DFT-r2SCAN predicts that Zn2SnO4 (P4122) doped with Sb on 6.25% of the Sn sites (7.7×10²⁰ cm⁻³) (periodic array of neutral dopants, at the undoped r2SCAN lattice, site symmetry 2) (remark: not checked against measurements) has a mean nearest-neighbour distance of antimony of 2.012 Å, a smallest first-neighbour distance around antimony of 1.977 Å, a longest bond length around Sb of 2.042 Å, a distance of Sb from the ideal lattice position of 0.02 Å and an average nearest-neighbor distance of the replaced atom in the undoped crystal of 2.076 Å.